We ran GLLB-SC on Be$_2$Cd$_2$SeTe$_3$ [P3m1] and found that its harmonic mean of the directional hole effective masses is 0.341 m_e.